Computed values

Compound & Space group & System & Functional & Calculated widest gap near the Fermi level [eV] & Calculated gap between filled and empty levels [eV] \\
\hline
GaIn2P2Sb & Cm, no. 8 & Sn on the In site (next to 3 P and 1 Sb), 1 in 12 & r2SCAN & 0.246 & 0.000 \\
lithium palladium iodide (Li2PdI6) & - & 2D sheet & HSE06 & 1.463 & 1.463 \\
rubidium magnesium hydride (Rb3MgH5) & I4/mcm, no. 140 & - & PBEsol+D3 & 2.838 & 2.838 \\
lithium tin bromide (LiSnBr3) & R3c, no. 161 & Ge on the Sn site, 1 in 8 & HSE06+SOC & 3.815 & 3.815 \\